HSE06+D3(BJ) run on TaBSe in No. 166, ultrathin sheet, 1-layer (remark: doubtful: it includes the strain energy of another functional's geometry) finished: formation energy = -0.86 eV/atom
DFT (PBEsol) run on antimony telluride (Sb2Te3) in No. 43 finished: formation energy = -0.04 eV/atom; vs experiment: Sb2Te3 (R-3m): formation enthalpy = -13.9 kcal/mol (298 K, EMF)
SOGGA run on Cd4STe3 in No. 31 (remark: doubtful: it includes the strain energy of another functional's geometry) finished: formation energy = -0.37 eV/atom
HSE06 hybrid DFT run on Sc4As3Te in No. 194 finished: formation energy = -1.59 eV/atom
r2SCAN meta-GGA run on Ca3Mg3Ni4O12 in No. 65 finished: formation energy = -1.96 eV/atom
r2SCAN meta-GGA run on BaZn2Al5 in Immm finished: formation energy = -0.18 eV/atom
HSE06 hybrid DFT run on MnFeCo3Ni2Pd in No. 2 (remark: doubtful: it includes the strain energy of another functional's geometry) finished: formation energy = -0.18 eV/atom
r2SCAN meta-GGA run on SrLa2S2F4 in No. 139 finished: formation energy = -3.73 eV/atom